Computed values

| Compound | Space group | System | Functional | Remark | Result |
|---|---|---|---|---|---|
| sapphire (Al2O3) | - | (Cl_{O}–Zr_{Al}) defect complex, charge-state-specific ground-state geometry | r²SCAN | the pair may not be bound; not checked against measurements | lowest principal value of the defect elastic dipole, q = +2, Fermi energy at the valence-band maximum (expansion positive) 25.5 eV; intermediate principal value of the elastic dipole tensor (positive = expansive) for charge state +2, Fermi level at the VBM 33.6 eV; largest principal value of the elastic dipole tensor in charge state +2 with the Fermi level at the VBM (positive for lattice expansion) 43.3 eV |
| wurtzite GaN | P63mc | Zn on Ga's site next to interstitial Li, in its lowest form at each charge | HSE | not checked against measurements | lowest eigenvalue of the elastic dipole tensor in charge state 0 (positive for lattice expansion) 6.5 eV; second-largest principal component of the elastic dipole tensor for charge state 0 (positive if the defect expands the lattice) 7.0 eV; maximum eigenvalue of the elastic dipole tensor P_ij for q = 0 (positive = expansive) 8.0 eV |
| wurtzite AlN | - | (Si_{Al}–Zr_{Al}) defect complex, charge-state-specific ground-state geometry | DD-r²SCAN | not checked against measurements | lowest principal value of the defect elastic dipole, q = +1, Fermi energy at the valence-band maximum (expansion positive) 5.3 eV; intermediate principal value of the elastic dipole tensor (positive = expansive) for charge state +1, Fermi level at the VBM 9.1 eV; largest principal value of the elastic dipole tensor in charge state +1 with the Fermi level at the VBM (positive for lattice expansion) 11.0 eV |
| diamond cubic Si | - | (Au_{Si}–O_{i}) defect complex, charge-state-specific ground-state geometry | HSE | - | lowest eigenvalue of the elastic dipole tensor in charge state 0 (positive for lattice expansion) -0.1 eV; second-largest principal component of the elastic dipole tensor for charge state 0 (positive if the defect expands the lattice) 5.0 eV; maximum eigenvalue of the elastic dipole tensor P_ij for q = 0 (positive = expansive) 20.1 eV |
| zinc blende GaAs | F-43m | (Ga_{As}–O_{As}) defect complex, charge-state-specific ground-state geometry | HSE | - | lowest eigenvalue of the elastic dipole tensor in charge state 0 (positive for lattice expansion) -10.9 eV; second-largest principal component of the elastic dipole tensor for charge state 0 (positive if the defect expands the lattice) -7.4 eV; maximum eigenvalue of the elastic dipole tensor P_ij for q = 0 (positive = expansive) 6.4 eV |
| α-quartz SiO2 | P3221 | Au on Si's site, in its lowest form at each charge | HSE | the supercell may bias an open shell's anisotropy; not checked against measurements | lowest principal value of the defect elastic dipole, q = +1, Fermi energy at the valence-band maximum (expansion positive) -4.3 eV; intermediate principal value of the elastic dipole tensor (positive = expansive) for charge state +1, Fermi level at the VBM 3.1 eV; largest principal value of the elastic dipole tensor in charge state +1 with the Fermi level at the VBM (positive for lattice expansion) 12.2 eV |
| 4H-SiC | - | (Mg_{Si}–C_{i}) defect complex, charge-state-specific ground-state geometry | r²SCAN | not checked against measurements | lowest principal value of the defect elastic dipole, q = -1, Fermi energy at the valence-band maximum (expansion positive) 14.3 eV; intermediate principal value of the elastic dipole tensor (positive = expansive) for charge state -1, Fermi level at the VBM 22.6 eV; largest principal value of the elastic dipole tensor in charge state -1 with the Fermi level at the VBM (positive for lattice expansion) 38.6 eV |
| α-quartz GeO2 | P3121 | (Hf_{Ge}–V_{Ge}) defect complex, charge-state-specific ground-state geometry | DD-r²SCAN | the supercell may bias an open shell's anisotropy; depends on the cell's size; not checked against measurements | lowest principal value of the defect elastic dipole, q = -1, Fermi energy at the valence-band maximum (expansion positive) -14.2 eV; intermediate principal value of the elastic dipole tensor (positive = expansive) for charge state -1, Fermi level at the VBM 0.5 eV; largest principal value of the elastic dipole tensor in charge state -1 with the Fermi level at the VBM (positive for lattice expansion) 12.0 eV |
| monoclinic HfO2 | P21/c | S on O's site next to interstitial H, in its lowest form at each charge | HSE | not checked against measurements | lowest principal value of the defect elastic dipole, q = +1, Fermi energy at the valence-band maximum (expansion positive) -0.1 eV; intermediate principal value of the elastic dipole tensor (positive = expansive) for charge state +1, Fermi level at the VBM 10.0 eV; largest principal value of the elastic dipole tensor in charge state +1 with the Fermi level at the VBM (positive for lattice expansion) 22.8 eV |
| zircon-type ZrSiO4 | - | (La_{Zr}–P_{Si}) defect complex, charge-state-specific ground-state geometry | DD-r²SCAN | the supercell may bias an open shell's anisotropy; not checked against measurements | lowest principal value of the defect elastic dipole, q = +1, Fermi energy at the valence-band maximum (expansion positive) 23.0 eV; intermediate principal value of the elastic dipole tensor (positive = expansive) for charge state +1, Fermi level at the VBM 25.1 eV; largest principal value of the elastic dipole tensor in charge state +1 with the Fermi level at the VBM (positive for lattice expansion) 25.8 eV |
| zinc-blende InP | F-43m | C on P's site next to C on P's site, in its lowest form at each charge | r²SCAN | the pair may not be bound | lowest principal value of the defect elastic dipole, q = -2, Fermi energy at the valence-band maximum (expansion positive) -19.4 eV; intermediate principal value of the elastic dipole tensor (positive = expansive) for charge state -2, Fermi level at the VBM -17.9 eV; largest principal value of the elastic dipole tensor in charge state -2 with the Fermi level at the VBM (positive for lattice expansion) -17.8 eV |
| diamond-cubic Ge | - | Mo_{Ge}, charge-state-specific ground-state geometry | r²SCAN | the spin is unsure | lowest principal value of the defect elastic dipole, q = -1, Fermi energy at the valence-band maximum (expansion positive) 1.3 eV; intermediate principal value of the elastic dipole tensor (positive = expansive) for charge state -1, Fermi level at the VBM 1.3 eV; largest principal value of the elastic dipole tensor in charge state -1 with the Fermi level at the VBM (positive for lattice expansion) 2.9 eV |
| beta-Ga2O3 | - | (Be_{Ga}–Li_{i}) defect complex, charge-state-specific ground-state geometry | HSEsol | the supercell may bias an open shell's anisotropy; not checked against measurements | lowest principal value of the defect elastic dipole, q = +1, Fermi energy at the valence-band maximum (expansion positive) -6.9 eV; intermediate principal value of the elastic dipole tensor (positive = expansive) for charge state +1, Fermi level at the VBM 2.8 eV; largest principal value of the elastic dipole tensor in charge state +1 with the Fermi level at the VBM (positive for lattice expansion) 8.1 eV |